r2SCAN meta-GGA predicts that the (112) surface of MoMn2B4 [Immm] has a workfunction of 4.75 eV.
HSE06 hybrid DFT predicts that triclinic MgV4O10 [P-1] (remark: without scattering by spins) has a κ_L along a at 300 K (HSE06, BTE) of 5.95 W/mK, a bb component of the lattice thermal conductivity tensor at 300 K (BTE with HSE06 force constants) of 7.45 W/mK, a phonon thermal conductivity along c at 300 K from Boltzmann transport calculations with the HSE06 hybrid functional of 7.51 W/mK, an isotropic average of κ_l at 300 K in the absence of isotopic disorder (HSE06 Boltzmann transport calculation) of 7.00 W/mK and a maximum directional lattice thermal conductivity κ_lat at T = 300 K (BTE with HSE06 force constants) of 8.19 W/mK.
r2SCAN meta-GGA gives tetragonal Y4ZnSe3 [I4/mmm] a magnetic moment of 0.00 μ_B/atom.
r2SCAN meta-GGA gives rhombohedral Bi6MoO12 (11-20) [R-3] an E_surf of 0.29 J/m^2.